First-principles data

Calculations on monoclinic LuSc₃Ge₄ (space group #8) with r2SCAN yield a mass density of 6.372 g cm⁻³, an avg. NN distance rNN of 2.704 Å, a lattice parameter a of 8.107 Å, a unit cell dimension b of 7.584 Å, a lattice parameter c of 5.479 Å and a lattice parameter β (conventional cell) of 111.7 degrees.

With PBEsol, we obtain for CdHgTe2 (space group Pmn21) a mass density of 6.481 g cm⁻³, an avg. NN distance rNN of 2.792 Å, a lattice parameter a of 4.619 Å, a unit cell dimension b of 7.912 Å, a lattice parameter c of 7.969 Å and an average distance d_avg from Cd to the 4 nearest atoms of 2.822 Å.

Calculations on Sr2CaAsPO8 (space group R3m) with r2SCAN yield a mass density of 4.395 g cm⁻³, an avg. NN distance rNN of 1.796 Å, a lattice parameter a of 5.464 Å, a lattice parameter c of 19.70 Å, an average distance d_avg from P to the 4 nearest atoms of 1.547 Å and an average distance d_avg from As to the 4 nearest atoms of 1.687 Å.

With r2SCAN, we obtain for hexagonal Hf₄ZrAl (space group #174) a mass density of 10.83 g cm⁻³, an avg. NN distance rNN of 3.045 Å, a lattice parameter a of 5.442 Å, a lattice parameter c of 4.973 Å, an average distance d_avg from Hf to the 12 nearest atoms of 3.112 Å and an average distance d_avg from Zr to the 12 nearest atoms of 3.128 Å.

Calculations on LiMgCu12Al2 (space group Imm2) with r2SCAN yield a mass density of 7.236 g cm⁻³, an avg. NN distance rNN of 2.542 Å, a lattice parameter a of 5.152 Å, a unit cell dimension b of 8.447 Å, a lattice parameter c of 8.940 Å and an average distance d_avg from Mg to the 12 nearest atoms of 2.612 Å.

With r2SCAN, we obtain for monoclinic Mg₂Sn₃GeO₆ (space group #8) a mass density of 4.821 g cm⁻³, an avg. NN distance rNN of 2.052 Å, a lattice parameter a of 9.707 Å, a unit cell dimension b of 5.343 Å, a lattice parameter c of 8.258 Å and a lattice parameter β (conventional cell) of 112.7 degrees.

Calculations on orthorhombic Mg₂AgPd₃Zn₂ (space group #69) with PBEsol yield a mass density of 8.472 g cm⁻³, an avg. NN distance rNN of 2.704 Å, a lattice parameter a of 7.061 Å, a unit cell dimension b of 8.192 Å, a lattice parameter c of 8.220 Å and an average distance d_avg from Ag to the 12 nearest atoms of 2.771 Å.

Calculations on MgScAg10 (space group Imm2) with r2SCAN yield a mass density of 8.986 g cm⁻³, an avg. NN distance rNN of 2.904 Å, a lattice parameter a of 8.749 Å, a unit cell dimension b of 9.586 Å, a lattice parameter c of 5.058 Å and an average distance d_avg from Sc to the 12 nearest atoms of 2.938 Å.

Calculations on monoclinic Ta₉Mo (space group #12) with r2SCAN yield a mass density of 16.13 g cm⁻³, an avg. NN distance rNN of 2.814 Å, a lattice parameter a of 13.55 Å, a unit cell dimension b of 4.650 Å, a lattice parameter c of 5.688 Å and a lattice parameter β (conventional cell) of 97.84 degrees.

Calculations on Bi4Sb2Se9 (space group P-1) with HSE06+D3 yield a mass density of 6.929 g cm⁻³, an avg. NN distance rNN of 2.805 Å, a lattice parameter a of 7.097 Å, a unit cell dimension b of 7.100 Å, a lattice parameter c of 10.11 Å and an average distance d_avg from Bi to the 6 nearest atoms of 2.946 Å.

With r2SCAN, we obtain for LaY5PSb5 (space group Cm) a mass density of 5.728 g cm⁻³, an avg. NN distance rNN of 3.006 Å, a lattice parameter a of 7.577 Å, a unit cell dimension b of 13.12 Å, a lattice parameter c of 7.569 Å and a lattice parameter β (conventional cell) of 109.4 degrees.

Calculations on monoclinic Cd₄SeS₂Te (space group #8) with r2SCAN yield a mass density of 5.232 g cm⁻³, an avg. NN distance rNN of 2.604 Å, a lattice parameter a of 15.96 Å, a unit cell dimension b of 4.337 Å, a lattice parameter c of 7.474 Å and a lattice parameter β (conventional cell) of 117.9 degrees.